r²SCAN gives hexagonal Zr-Al compound Zr5Al3 (No. 193) a magnetization M of 0.00 Bohr magnetons per atom.

r2SCAN+rVV10 shifted to the HSE06 gap predicts that triclinic potassium cerium copper chloride K2CeCuCl8 (No. 2) has a theoretical optical absorption onset relative to Eg of 0.13 eV, a direct optical absorption onset E_onset at 10 μm⁻¹ of 2.69 eV, a direct absorption coefficient at 589 nm of 0.00 per μm and an ideal solar cell efficiency for a 0.5 μm thick absorber with direct absorption only of 10.3 %.